Calculated properties

Al,Ta-codoped polar orthorhombic ZrO<sub>2</sub> (Pca2₁) with 6.25% Al and 6.25% Ta on the cation sites, (001) film at -2% biaxial strain, one quasi-random Zr28Al2Ta2O64 cell, uniform polarization reversal through the tetragonal structure by HSE06 on r2SCAN+rVV10 geometries (remark: not checked against measurements) => ferroelectric switching barrier 36.5 meV per formula unit
wurtzite Al<sub>0.75</sub>Sc<sub>0.25</sub>N co-doped with Zn (2.08% of cation sites) and Zr (2.08% of cation sites), stress-free, one quasi-random Al34Sc12ZrZnN48 cell, lowest unconstrained path found for polarization reversal in 48 formula units by LDA (remark: not checked against measurements) => ferroelectric switching barrier 70.1 meV per formula unit
vacancy-compensated 12.5 cation% Al-doped ZrO<sub>2</sub> in the polar Pca21 structure (3.12% of O sites vacant, layer-by-layer dopant filling of adjoining cation planes stacked along a), stress-free, Zr28Al4O62 cell, uniform polarization reversal with the polar and spacer layers swapping roles by HSE06 on r2SCAN+rVV10 geometries (remark: not checked against measurements; the polar phase is strongly distorted) => ferroelectric switching barrier 42.6 meV per formula unit
wurtzite Al<sub>0.67</sub>Sc<sub>0.33</sub>N with 2.08% of the anions replaced by P, stress-free, one quasi-random Al32Sc16PN47 cell, uniform polarization reversal through the layered hexagonal structure by r2SCAN+rVV10 (remark: not checked against measurements) => ferroelectric switching barrier 116.7 meV per formula unit, energy of the polarization-reversed state with respect to the starting state, for a fixed dopant arrangement 12.2 meV per formula unit, c-axis spontaneous polarization, half the polarization change on switching 106.9 μC/cm2
polar o-HfO<sub>2</sub> with 6.25% of the cations replaced by La and 1.56% of the O sites left vacant as compensation, (111) film at -1% biaxial strain, one quasi-random Hf30La2O63 cell, uniform polarization reversal through the tetragonal structure by PBEsol (remark: not checked against measurements; the tetragonal structure is distorted) => ferroelectric switching barrier 72.9 meV per formula unit, energy of the polarization-reversed state with respect to the starting state, for a fixed dopant arrangement 45.9 meV per formula unit, c-axis spontaneous polarization, half the polarization change on switching 49.4 μC/cm2
polar o-HfO<sub>2</sub> with 6.25% of the cations replaced by Sr and 3.12% of the O sites left vacant as compensation, (111) film at 0% biaxial strain, one quasi-random Hf30Sr2O62 cell, lowest unconstrained path found for polarization reversal in 32 formula units by LDA (remark: not checked against measurements) => ferroelectric switching barrier 24.6 meV per formula unit
Ca,W-codoped polar orthorhombic HfO<sub>2</sub> (Pca2₁) with 6.25% Ca and 6.25% W on the cation sites, stress-free, one quasi-random Hf28Ca2W2O64 cell, uniform polarization reversal through the tetragonal structure by HSE06 on r2SCAN+rVV10 geometries (remark: not checked against measurements) => ferroelectric switching barrier 40.1 meV per formula unit
Ba,Ta-codoped polar orthorhombic ZrO<sub>2</sub> (Pca2₁) with 3.12% Ba and 6.25% Ta on the cation sites, stress-free, one quasi-random Zr29Ta2BaO64 cell, lowest unconstrained path found for polarization reversal in 32 formula units by HSE06 on r2SCAN+rVV10 geometries (remark: not checked against measurements) => ferroelectric switching barrier 29.1 meV per formula unit